| Crystal | Space group | System | Theory | Surface energy γ [J m⁻²] |
|---|---|---|---|---|
| Ir2 Y1 Zr3 | Fd-3m, No. 227 | (331) face | r2SCAN | 1.56 |
| Ge3 Sc5 | P63/mcm, No. 193 | (11-22) face | r2SCAN | 1.45 |